Task: estimate the PBEsol result for BiInHg2Sr [C2/m, No. 12].
Answer: density of states within about 0.4 eV of the Fermi energy 0.311 states/eV per atom

Q: What does r²SCAN give for a neutral Zn-on-Sb antisite defect (Zn_Sb) in Zn3Rh4Sb [I4/mmm, No. 139] (relative to the pure elements, supercell of 32 atoms)?
A: The energy of formation is 0.1 eV.

Q: What does r2SCAN+SOC give for the neutral Sc vacancy (V_Sc) in Sc2Y3 [R-3m, No. 166] (Y-rich case, periodic cell with 35 atoms) (remark: doubtful: it includes the strain energy of another functional's geometry)?
A: The energy of formation is 2.0 eV.

Q: What does PBEsol give for the (001) surface of GaCo8 [I4/mmm, No. 139] (slab thickness = 7.0 Å)?
A: The γ_surf is 2.8 J/m^2.